At the rev-vdW-DF2 level, solid Cu(C7H11N2)(C6H12) (C7H11N2 has SMILES CC([NH-])=CC1=NCCC1, C6H12 has SMILES C=CC(C)(C)C) (molecular crystal, space group P212121, 4 formula units per primitive cell) shows a mean Cu–N bond distance of 1.909 angstrom, a mean Cu–C bond distance of 1.993 angstrom, a shortest intermolecular C···H distance of 2.73 angstrom, a minimum intermolecular H–H distance of 2.24 angstrom, a shortest intermolecular N···H distance of 2.75 angstrom and a shortest intermolecular Cu···C distance of 3.67 angstrom.
According to rev-vdW-DF2, solid Cu(C8H15N2)2 (C8H15N2 has SMILES CC[N-]C(C)=CC(C)=NC) (molecular crystal in the P-1 structure, primitive cell of 4 formula units) has a mean Cu–N bond distance of 1.964 angstrom, a shortest intermolecular C···H distance of 2.59 angstrom, a minimum intermolecular H–H distance of 2.05 angstrom, a shortest intermolecular N···H distance of 2.59 angstrom and a shortest intermolecular Cu···C distance of 3.81 angstrom.